Simulation summary

[PBEsol] ZrO2: monoclinic ZrO2 with 2 N and 3 H added, in charge state +1, structure da7dd2: energy change from the start = 0.62 eV
[r2SCAN+rVV10] Pt3ThS4 (Pm-3n), (221) surface: surface formation energy = 1.02 J m-2